Calculated properties

[ωB97M-V//ωB97X-D3(BJ)] gaseous Mo(NtBu), name: (tert-butylimido)molybdenum (remark: a ground state's spin is unsure): ground state multiplicity M = 3